Within PBE0-D3(BJ) on r2SCAN+rVV10 geometries, the reaction Sc-O + H2O → Sc-OH + H-O of one molecule with one Sc-O bond in amorphous Sc2O3 (at one 2.14 Å bond picked as typical, with the attacked Sc bonded to 6 O, and the leaving O to 4 Sc at angles of 97°, 98° and 118° to the bond) (remark: a learned potential made the glass; the attacked bond doesn't fully break) is found to have a calculated gap of the cell at Γ (at the transition state) of 5.71 eV and a calculated gap of the cell at Γ (in the product) of 5.62 eV. A C atom (bonded to 2 H, C and Ga; one of 3 alike) of intact adsorbed GaEt3 on amorphous HfO2 bearing 6.7 OH groups per square nanometer (coverage 0.84 per nm²) was studied in PBEsol ΔSCF on r2SCAN+rVV10 geometries (remark: not checked against measurements; one small patch, and a learned potential made the glass), where its core-level C 1s binding-energy shift (relative to C bonded to 2 H, C and Ga in gaseous GaEt3) equals -2.05 eV. the reaction Ta(NH2)F3* → Ta(NH)F3* + H* on N-terminated ε-TaN(10-11) was studied in rev-vdW-DF2 (remark: this method puts whole depositions too far uphill), where its reaction energy (each species adsorbed separately) equals -1.11 eV. a shorted PbTiO3-based FeCAP (P4mm phase, (001) orientation) with Pt(001) electrodes (17 cation planes thick, ending in PbO, fcc Pt strained to fit the film, single domain, with Ba in place of all the outermost cations at its top interface, polarized away from the top interface) was studied in r2SCAN+rVV10 (remark: the same calculation in HSE06 missed its lab check; an interface reacted), where its electron barrier (interface that the polarization points away from) equals 1.56 eV, its electron barrier (interface that the polarization points toward) equals 0.94 eV, its hole barrier (interface that the polarization points away from) equals 0.47 eV and its hole barrier (interface that the polarization points toward) equals 1.09 eV. the gas-phase reaction IrF4 → IrF3 + F was studied in ωB97M-V//PBE0-D3(BJ) (remark: not checked against measurements), where its bond dissociation enthalpy at 298 K equals 372.7 kJ/mol, its Gibbs energy of reaction at 298 K and 1 bar equals 328 kJ/mol, its Gibbs energy of reaction at 500 K and 1 bar equals 297 kJ/mol and its Gibbs energy of reaction at 700 K and 1 bar equals 267 kJ/mol. Within HSE06 (partly with r2SCAN force constants) + T-matrix and Boltzmann transport, the point defect Ir_Al in alpha-aluminum oxide (neutral, 1e20 defects/cm³, averaged over directions) (remark: the same calculation in r2SCAN missed its lab check) is found to have a lattice thermal conductivity at 300 K (free paths limited by boundaries to 20 nm) of 10.4 W/(m K), a lattice thermal conductivity at 300 K (free paths limited by boundaries to 100 nm) of 15.1 W/(m K) and a lattice thermal conductivity at 300 K (free paths limited by boundaries to 1000 nm) of 20.6 W/(m K). Within r2SCAN+rVV10, h-BN-like AlN with 12.5% Si and 4.17% compensating vacancies on the cation sublattice, constrained to be planar (stress-free, one quasi-random Al40Si6N48 cell) is found to have an effective coordination number of Al of 4.6, a mean bond length of Al of 1.933 Å, an effective coordination number of Si of 4.2, a mean bond length of Si of 1.812 Å, an effective coordination number of N of 4.3 and a mean bond length of N of 1.914 Å. Within detailed balance with unit sticking on r2SCAN+rVV10//rev-vdW-DF2, N2H4 adsorbed on Hf/N-terminated HfN(100) (remark: the same calculation in rev-vdW-DF2 missed its lab check on binding energies; the program warned about an electronic state) is found to have a log10 of the desorption rate constant in s⁻¹ (200 °C) of 0.9, a log10 of the desorption rate constant in s⁻¹ (300 °C) of 3.7 and a log10 of the desorption rate constant in s⁻¹ (400 °C) of 5.6. the ligand exchange [Cu(H2O)6]²⁺ + CH3S⁻ ⇄ [Cu(CH3S)(H2O)4]⁺ + 2 H2O in aqueous medium (ligand, in any protonation state: methanethiolate) was studied in r2SCAN-D4/SMD//B3LYP-D4 with 12 explicit outer waters (remark: the same calculation in ωB97M-V/SMD missed its lab check; the method's mean absolute error on like measurements is 1.9 log units; a structure keeps a stray imaginary mode), where its log10 of the binding constant at 25 °C equals 12.3. the gas-phase dissociative ionization e⁻ + IrCp(CNMe) → IrCp + CNMe⁺ + 2 e⁻ (CNMe: methyl isocyanide) was studied in ωB97M-V//ωB97X-D3(BJ) (remark: not checked against measurements; a ground state's spin is unsure), where its thermochemical threshold energy at 0 K equals 14.22 eV. the gas-phase reaction of MoCl4 with Si2H6 giving the oxidative-addition product Mo(SiH3)2Cl4 was studied in ωB97X-D3(BJ), where its Hirshfeld charge on the Mo in the first reactant equals 0.61 e, its Si-Si distance (reacting bond in the second reactant) equals 2.33 Å, its Si-Si Mayer bond order (reacting bond in the second reactant) equals 0.95 and its Hirshfeld charge on the Si at the reaction site in the second reactant equals 0.2 e. Within detailed balance with unit sticking on rev-vdW-DF2, SiH3CH3 adsorbed on Co/Si-terminated CoSi(100) (remark: this method missed its lab check on binding energies) is found to have a log10 of the desorption rate constant in s⁻¹ (200 °C) of 3.9, a log10 of the desorption rate constant in s⁻¹ (300 °C) of 6.0 and a log10 of the desorption rate constant in s⁻¹ (400 °C) of 7.5.